Calculated properties

We ran DFT (PBE) on a neutral Pd antisite on the Co site (Pd_Co) in L12 CoPd₃ (cobalt-rich, 32 atoms/cell) and found that its formation energy E_f is -0.4 eV.
When Ga₃PAs₂ (1 0 0) in Pmn2₁, No. 31 (d_slab = 7.9 Å) is calculated with HSE06@PBE, the conduction band minimum below the vacuum level is 3.7 eV.
We ran r2SCAN meta-GGA on kalsilite (KAlSiO₄) in P6₃, No. 173 and found that its computed width of the largest electronic gap close to EF is 5.222 eV and its computed HOMO-LUMO gap is 5.222 eV.
We ran DFT (PBE) on fluorite magnesium difluoride in Fm3̄m, No. 225 and found that its εs is 11. Measurements on MgF2 (phase not stated) find a static permittivity of 5.5 (at radar frequencies).